| Crystal | Symmetry | System | Theory | Result |
|---|---|---|---|---|
| (100) Pd1 Se3 Si1 surface | C2/m | slab: large | BEEF-vdW, on RPBE's structures | adsorption energy of O by BEEF-vdW 0.42 eV; adsorption energy of CO by BEEF-vdW -0.37 eV; adsorption energy of O less that of CO by BEEF-vdW 0.79 eV |
| (112) Bi1 Pd6 Zn1 surface | P4/mmm | - | BEEF-vdW, on RPBE's structures | adsorption energy of O by BEEF-vdW 1.42 eV; adsorption energy of CO by BEEF-vdW -1.55 eV; adsorption energy of O less that of CO by BEEF-vdW 2.97 eV |
| (110) Fe11 Si5 surface | Pm-3m | - | BEEF-vdW, on RPBE's structures | adsorption energy of O by BEEF-vdW -0.76 eV |
| (0001) 1T-TiTe2 surface | - | - | BEEF-vdW, on RPBE's structures | adsorption energy of O by BEEF-vdW 0.22 eV; adsorption energy of OOH by BEEF-vdW 4.53 eV; adsorption energy of O less that of OOH by BEEF-vdW -4.31 eV |